compound & symmetry & system & method & remark & isotropic ¹⁷O hyperfine coupling a [MHz] & axial ¹⁷O hyperfine coupling b (A∥ = a + 2b) [MHz] & quadrupole coupling eQVzz/h of ¹⁷O [MHz] & net spin on the atom (in its Voronoi cell) [electrons] \\
\hline
monoclinic HfO2 & P21/c & Nb on Hf's site next to interstitial N, charge +1, spin 1/2, about C1 symmetry, nucleus: O with 3 Hf at 2.05 to 2.08 Å and 1 O at 2.36 Å, 3.17 Å from the atom with the most spin & PBEsol on HSE06 geometries & this charge is never the stable one & -9.53 & -8.05 & -0.91 & 0.048 \\